Computed values

* Be₃P₂ (beryllium phosphide) in Ia-3, Mg_Be defect, substitution level 1/24: r2SCAN energy of substitution -0.16 eV